Computed values

A sheet of LuSbI6 (C2) (2 layers) was studied in HSE06+D3, where its cleavage energy equals 0.12 J/m2.